DFT results

chalcopyrite ZnSnSb2, tin-site tantalum, 1 in 8
functional: DFT (PBEsol)
substitution energy: 2.4 eV

orthorhombic RbBa2TaO5 [Immm, #71], (100)-oriented surface, 8.1 Å film
functional: r2SCAN meta-GGA
surface energy: 0.7 J/m²

tetragonal NbRh5Si [P4/mmm, #123], rhodium-site gold (11-fold site), 1 in 20
functional: DFT (PBEsol)
substitution energy: 0.4 eV

tetragonal K2CuO2 [I4/mmm, #139], (100)-oriented surface, 7.7 Å film
functional: DFT-LDA
magnetic moment: 0.0 μB per atom

trigonal BaSr4Nb4O15 [P3m1, #156]
functional: DFT (PBEsol)
formation energy: -3.1 eV per atom

monoclinic MgAu6Zn5 [C2/m, #12]
functional: r2SCAN meta-GGA
density of states within about 0.4 eV of the Fermi level: 0.229 states/eV per atom

orthorhombic HfNiP [Pnma, #62], hafnium-site niobium, 1 in 8
functional: r2SCAN meta-GGA
lattice constant a: 6.257 Å
lattice constant b: 3.674 Å
lattice constant c: 7.093 Å
mean distance from the doped site to its 11 nearest neighbours: 2.752 Å
change in volume per atom: -0.786 %

tetragonal CuInTe2 [I-42d, #122], indium-site tungsten, 1 in 8
functional: DD-r2SCANH
calculated widest gap near the Fermi level: 0.475 eV
calculated gap between filled and empty levels: 0.475 eV
net spin moment of the cell: 1 μB
largest spin moment on one atom: 0.752 μB
experimental value: undoped CuInTe2 (chalcopyrite, I-42d): band gap 0.95 eV (298 K)

rhombohedral Ba4PtO6 [R-3c, #167], neutral interstitial barium, 44-atom cell
functional: r2SCAN meta-GGA
net spin moment of the cell: 2 μB
largest spin moment on one atom: 0.460 μB

tetragonal Sc2TiRh5B2 [P4/mbm, #127], scandium-site tantalum, 1 in 8
functional: DFT-LDA
density of states within about 0.4 eV of the Fermi level: 0.415 states/eV per atom

tetragonal LaPdCuSn2 [P4/nmm, #129]
functional: HSE06 hybrid DFT
density of states within about 0.2 eV of the Fermi level: 0.336 states/eV per atom

tetragonal Ti2SiAsTe2 [P-4m2, #115], free-standing 2D crystal, 2 layers
functional: r2SCAN+D3(BJ)
remark: doubtful
work function: 4.8 eV

Sn3O4 [P21/c], Ta substituting for Sn (3-fold site), 1 in 12
functional: rVV10
remark: doubtful: the cell isn't fully relaxed
net spin moment of the cell: 1 μB
largest spin moment on one atom: 0.121 μB

tetragonal Y2IrIn [P4/mmm, #123]
functional: HSE06 hybrid DFT
remark: doubtful
density of states within about 0.2 eV of the Fermi level: 0.467 states/eV per atom

trigonal Sr2PtIn6 [P-3m1, #164], (0001)-oriented surface, 12.6 Å film
functional: HISS+SOC
work function: 4.2 eV

cubic MnNi3Se4 [P-43m, #215]
functional: MACE-MPA-0 (machine-learned potential)
longitudinal speed of sound in a polycrystal: 3.451 km/s
transverse speed of sound in a polycrystal: 1.800 km/s
elastic Debye temperature: 223.0 K

monoclinic Ca3Ag2Zn [C2/m, #12], silver-site lithium, 1 in 8
functional: DFT (PBEsol)
lattice constant a: 5.144 Å
lattice constant b: 15.47 Å
lattice constant c: 3.652 Å
mean distance from the doped site to its 8 nearest neighbours: 3.232 Å
change in volume per atom: 1.300 %

monoclinic Y2Zn5Si [P21/m, #11], zinc-site aluminum (3-fold site), 1 in 20
functional: r2SCAN meta-GGA
density of states within about 0.4 eV of the Fermi level: 0.308 states/eV per atom

VIr3 [P63/mmc], (0001) surface, 8.6 Å film
functional: MS-B86bl
remark: doubtful: it includes the strain energy of another functional's geometry
surface energy: 2.9 J/m²

NbV5 [P-3m1], (10-10) surface, 7.4 Å film
functional: r2SCAN meta-GGA
density of states within about 0.2 eV of the Fermi level: 1.488 states/eV per atom

orthorhombic TiV5W6 [Immm, #71], (001)-oriented surface, 6.5 Å film
functional: r2SCAN meta-GGA
surface energy: 3.2 J/m²

trigonal Mg14AlSn [P312, #149], neutral vacancy on the magnesium sublattice (next to 2 Al and 10 Mg), 48-atom cell, from the pure elements
functional: optB88-vdW
remark: doubtful: it includes the strain energy of another functional's geometry
formation energy: 0.5 eV

orthorhombic Au4InSn2 [Pbam, #55], indium-site magnesium, 1 in 4
functional: DFT (PBEsol)
remark: doubtful
density of states within about 0.4 eV of the Fermi level: 0.313 states/eV per atom

monoclinic Co5Pd4Ni3 [Cm, #8], neutral vacancy on the nickel sublattice (site 1 of 3), 36-atom cell, from the pure elements
functional: MACE-MPA-0 (machine-learned potential)
formation energy: 1.6 eV

ZrIn2Al [I4/mmm]
functional: r2SCAN+D3(BJ)
formation energy: -0.4 eV per atom

orthorhombic YAlO3 [Pnma, #62]
functional: HSE12s
calculated widest gap near the Fermi level: 7.789 eV
calculated gap between filled and empty levels: 7.789 eV

Ta2NbRu2Cu, film with its surfaces parallel to the (110) planes, about 8 Å thick
functional: HSE06 hybrid DFT
work function: 4.5 eV

monoclinic Fe3Co6Ni4Pd2 [Cm, #8]
functional: MACE-MPA-0 (machine-learned potential)
formation energy: 0.1 eV per atom

rhombohedral Li4SrBi2 [R-3m, #166], (11-20)-oriented surface, 9.5 Å film
functional: DFT (PBEsol)
calculated band gap: 0.7 eV

monoclinic ordered Mg0.2Cd0.8Se0.4Te0.6 [Cm, #8], (010)-oriented surface, 8.9 Å film
functional: HISS
ionization energy: 6.4 eV

In2Al3P4Sb [R3m], (11-20) surface, 8.2 Å film
functional: sX-LDA
calculated band gap: 1.3 eV

HfAl2Ga [F222]
functional: AM05
density of states within about 0.4 eV of the Fermi level: 0.329 states/eV per atom